First-principles data

Within RPBE//rev-vdW-DF2, the reaction CCH2CHCCCHCHC* → CCHCHCCCHCHC* + H* on Ir(100) (remark: not checked against measurements) is found to have a reaction energy (each species adsorbed separately) of -0.06 eV.
the reaction Rh(cyclo[CCH2CH2CHCHCH2CH2CH])(acac)* → Rh(acac)* + cyclo[CCH2CH2CHCHCH2CH2CH]* on Rh(100) (acac: acetylacetonate) was studied in RPBE//rev-vdW-DF2 (remark: this method puts whole depositions too far uphill), where its reaction energy (each species adsorbed separately) equals 0.43 eV.
the reaction ZrCpCl2* → ZrCl2* + (Cp)* on Al-terminated D023-ZrAl3(110) was studied in RPBE//rev-vdW-DF2 (remark: this method puts whole depositions too far uphill), where its reaction energy (each species adsorbed separately) equals 0.63 eV.
the reaction Ni(CH2CHCH2)(Cp)* + H* → Ni(Cp)* + CH3CHCH2* on Al-terminated Ni2Al3(10-11) was studied in RPBE//rev-vdW-DF2 (remark: this method puts whole depositions too far uphill), where its reaction energy (each species adsorbed separately) equals -3.14 eV.
Within RPBE//rev-vdW-DF2, the loss of one H atom from adsorbed CH2CCHC to the Al/Ru-terminated RuAl(110) surface, leaving CHCCHC* and H* (remark: not checked against measurements) is found to have a reaction energy (each species adsorbed separately) of -0.22 eV.
Within r²SCAN+rVV10//rev-vdW-DF2, the reaction CH2CN* → CHCN* + H* on Al-terminated NiAl(100) (remark: not checked against measurements) is found to have a reaction energy (each species adsorbed separately) of 0.19 eV.